First-principles data

transition-state theory on RPBE//r²SCAN+rVV10 gives the etch step *PtF4 + *F → PtF5(g) (the Pt is an adatom, and takes F from the terrace) on Pt(111) with 0.9 F per nm² on its terrace (1.07 nm² cell) (remark: not checked against measurements; its electronic state is in doubt; the products lie above the transition state) a common logarithm of k in s⁻¹ from the starting state of the path, 25 °C of -2.9, a common logarithm of k in s⁻¹ from the starting state of the path, 250 °C of 3.6 and a common logarithm of k in s⁻¹ from the starting state of the path, 600 °C of 7.0.
transition-state theory on RPBE//r²SCAN+rVV10 gives the reaction AsH3(g) → AsH2* + H* (dissociative adsorption) at the two atoms of one dimer (bare Si and bare Si) on clean Si(001)-2×1, with one Sn atom just under the site (2.36 nm² cell) (remark: r2SCAN+rVV10 missed its lab check on barriers; the adsorbed state is at another site) a common logarithm of the rate constant in s⁻¹ for the adsorbed reactant to cross the barrier at 400 °C of 8.8, a common logarithm of the rate constant in s⁻¹ for the adsorbed reactant to cross the barrier at 600 °C of 9.7, a common logarithm of the rate constant in s⁻¹ for the adsorbed reactant to cross the barrier at 800 °C of 10.2 and a common logarithm of the rate constant in s⁻¹ for the adsorbed reactant to cross the barrier at 1000 °C of 10.6.